- a single Ti adatom on Cu(100) under 1.5% of biaxial compression: PBEsol (remark: the same calculation in r2SCAN+rVV10 missed its lab check on metal adatoms) adatom adsorption energy, E_ads = E(slab+atom) − E(slab) − E(atom) -4.130 eV
- isolated Mo adatom on Al(111) with 25% Ru in the top layer: r2SCAN+rVV10 (remark: this method missed its lab check on metal adatoms; the adatom is metastable, as it's lower once it enters or rearranges the surface; the adatom is partly embedded, or the surface buckles under it; functionals disagree on its spin; the added element's arrangement is assumed) adatom adsorption energy, E_ads = E(slab+atom) − E(slab) − E(atom) -3.975 eV
- a single Fe adatom on Si(111), with one Cl on each top Si atom: rev-vdW-DF2 (remark: the same calculation in r2SCAN+rVV10 missed its lab check on metal adatoms; the adatom is metastable, as it's lower once it enters or rearranges the surface) adatom adsorption energy, E_ads = E(slab+atom) − E(slab) − E(atom) -2.972 eV